With PBEsol ΔSCF on r2SCAN+rVV10 geometries, we obtain for a surface Mo atom (bonded to 10 Mo, and to F and B of the adsorbate; 0.1 Å above the adsorbate-free surface's top heavy atom; one of 3 alike) beside intact adsorbed BF3 on bare Mo(110) surface (coverage 0.89 per nm²) (remark: its lab check passed, but had no case like this) a core-level Mo 3d5/2 binding energy (from the Fermi level, calibrated to one measured line) of 227.86 eV and a core-level Mo 3d5/2 binding-energy shift (relative to the substrate's own line) of -0.04 eV.